Calculated properties

Compound  Symmetry  Theory  Formation energy per atom [eV per atom]
AlGa2Ti  I4/mmm, no. 139  DFT (r2SCAN)  -0.39